Simulation summary

compound & space group & theory & result \\
\hline
As2 Ba1 Ce1 & Fd-3m & r²SCAN & density 5.70 g/cm³; energy above competing phases 37 meV/atom; cohesive energy 4.43 eV/atom \\
Al5 C6 Mg3 Sc1 & Cm & r2SCANh & formation energy -0.23 eV/atom \\
Al4 Co2 Mn1 & R-3m & r²SCAN & volume 13.2 Å³/atom \\
Mg1 S2 Zn1 & P-4m2 & HSE & magnetic moment 0.00 μB/atom \\
C4 K3 S1 & R-3m & GGA-PBEsol & magnetic moment 0.00 μB/atom \\
orthorhombic Bi$_{4}$Ti$_{3}$O$_{12}$ & Aea2 & r²SCAN & formation energy -2.29 eV/atom \\
Cd1 Cu4 O8 Zn1 & F-43m & r²SCAN & shear modulus 51 GPa; Young's modulus 140 GPa \\
Cu2HfTe3 & C2/m & HSE & magnetic moment 0.00 μB/atom \\